Calculated properties

4H-SiC (space group P6₃mc) with 1.56% of the C atoms replaced by Bi (7.6×10²⁰ cm⁻³), periodic array of neutral dopants, site beside 4 Si (hexagonal), at the undoped r2SCAN lattice, site symmetry 3m, no spin-orbit coupling | TASK on r²SCAN geometries (remark: not checked against measurements; another form is close in energy, and other methods may prefer it) | conduction band edge shift ΔE_c on doping (lowest split level) -0.512 eV | spectral weight of the lowest level formed by splitting of the conduction band edge E_c 22 % | energy shift on doping of the second-lowest component of the split conduction band minimum -0.077 eV | spectral weight of the second-lowest level of the split conduction band edge 9 % | change in energy on doping of the third-lowest component of the split conduction band edge 0.028 eV | percentage spectral weight of the third-lowest split CBM level 65 %
amorphous Ga2O3, Ga atom (neighbours O at 1.85, 1.85 and 1.89 Å; nearest metal Ga at 2.82 Å; 1.41 Å from the defect) with the most spin in its sphere at an O vacancy with one H 2.9 Å away (charge 0; as H on metal; the missing O was bonded to 3 Ga; the metals nearest to the vacant site are Ga at 1.4 Å, Ga at 1.8 Å, Ga at 2.6 Å, Ga at 3.4 Å and Ga at 3.5 Å) | LAK on r²SCAN geometries (remark: not checked against measurements; a learned potential made the glass; the isotropic part lacks core polarization; this form is never the stable one in HSE06) | a_iso for ⁶⁹Ga 2206 MHz | principal ⁶⁹Ga hyperfine coupling constant of smallest magnitude 2131 MHz | intermediate-magnitude ⁶⁹Ga A-tensor principal component 2137 MHz | principal value of A(⁶⁹Ga) with the largest magnitude 2351 MHz
wurtzite GaN with Be on 16.7% of the cation sites and Hf on 16.7% of the cation sites, stress-free, one quasi-random Ga32Be8Hf8N48 cell, lowest unconstrained path found for polarization reversal in 48 formula units | HSE06 on r²SCAN+rVV10 geometries | calculated E_gap (at the transition state) 3.12 eV
the gas-phase dissociation Sc(SMe)3 → Sc(SMe)2 + SMe | ωB97M-V//ωB97X-D3(BJ) (remark: not checked against measurements) | D_0 3.71 eV
gas-phase dissociative ionization e⁻ + HfF4(NCMe) → HfF3(NCMe)⁺ + F + 2 e⁻, NCMe: acetonitrile | CCSD(T)//ωB97X-D3(BJ) (remark: not checked against measurements) | thermochemical onset at 0 K 12.47 eV
RuO2 (P4_2/mnm, tetragonal), V_Ru–B complex | DFT-r2SCAN (remark: not checked against measurements; run without spin, though r2SCAN would give the crystal moments) | common logarithm of the vacancy content per matrix atom that puts half of the B in B–vacancy complexes at 100 °C -39.3 | common logarithm of the vacancy content per matrix atom that puts half of the B in B–vacancy complexes at 400 °C -22.1 | common logarithm of the vacancy content per matrix atom that puts half of the B in B–vacancy complexes at 800 °C -14.1
vacuum-separated ZrO2 (011) slab containing 8 cation planes and constructed from the non-centrosymmetric orthorhombic structure (space group Pca2_1), polar axis c, with 1 × (3 O replaced by 2 N) on each face per 38 Å² cell | r²SCAN+rVV10 (remark: not checked against measurements) | relative change in interlayer spacing from the bulk value for cation layers 7 and 8 (layer 1 at the positive face of the polarisation) -8.5 %
sphalerite (zinc sulfide), boron dopant on a zinc site | DFT-r2SCAN (remark: this charge state isn't settled) | QTAIM charge of the B atom with the defect in the +1 charge state 1.42 e | QTAIM charge of the B atom with the defect in the -1 charge state 0.81 e
Pt2Si (I4/mmm, tetragonal), in shear on (011) along [100], other stresses relaxed | DFT-PBEsol (remark: the same calculation in r2SCAN missed its lab check; the crystal gives way abruptly) | ideal shear strength (first maximum of the true stress) 8.53 GPa
Ru(dmbd)(CO)2 adsorbed on Al/Ru-terminated RuAl(110), dmbd: 2,3-dimethylbutadiene | r²SCAN+rVV10//rev-vdW-DF2 (remark: the same calculation in rev-vdW-DF2 missed its lab check; the slab's lower magnetic state isn't used) | E_f (vs. Ru(s), CH4(g), H2O(g), H2(g)) 7.01 eV
Ca/Zr co-substituted wurtzite GaN with cation-site fractions of 16.7% Ca and 16.7% Zr, (0001) film at -2% biaxial strain, one quasi-random Ga32Ca8Zr8N48 cell, lowest unconstrained path found for polarization reversal in 48 formula units | DFT-r2SCAN (remark: not checked against measurements) | polarization reversal barrier 60.7 meV per formula unit
gaseous Ni(CO)3(PH3), name: tricarbonyl(phosphine)nickel | binary-encounter-Bethe (BEB) theory on G0W0 levels//ωB97X-D3(BJ) (remark: not checked against measurements) | ⟨σ_ion v⟩ for Maxwellian electrons at kT_e = 2 eV 5.6e-16 m³/s | ⟨σ_ion v⟩ for Maxwellian electrons at kT_e = 3 eV 3.6e-15 m³/s | ⟨σ_ion v⟩ for Maxwellian electrons at kT_e = 5 eV 2.1e-14 m³/s | ⟨σ_ion v⟩ for Maxwellian electrons at kT_e = 10 eV 1.1e-13 m³/s